Computed values

Formula	Space group	Theory	Remark	Mean nearest-neighbour (NN) separation for fluorine [Å]
orthorhombic F2 H4 Hf1 K2	Amm2	DFT (r2SCAN)	doubtful: two programs disagree under PBEsol	2.105
AgTeCl5F	I4mm	DFT (r2SCAN)	doubtful	1.995